single Al adatom at a B-type step on Al(111) with Ta in every other edge site | PBEsol (remark: the same calculation in r2SCAN+rVV10 missed its lab check on metal adatoms; the added element's arrangement is assumed) | adsorption energy at the base of the step, with respect to an isolated atom (negative means binding): -4.033 eV
isolated Cr adatom on Rh(111) at an A step (square microfacet) | r²SCAN+rVV10 (remark: this method missed its lab check on metal adatoms; the slab's magnetism may be an artefact) | adsorption energy at the base of the step, with respect to an isolated atom (negative means binding): -4.227 eV
single Sb adatom at a close-packed step of Ta(110) | PBEsol (remark: not checked against measurements) | adsorption energy at the base of the step, with respect to an isolated atom (negative means binding): -5.595 eV
single Zr adatom at a close-packed step of Cu(100) | r²SCAN+rVV10 (remark: this method missed its lab check on metal adatoms; the adatom is metastable, as it's lower once it enters or rearranges the surface) | adsorption energy at the base of the step, with respect to an isolated atom (negative means binding): -5.216 eV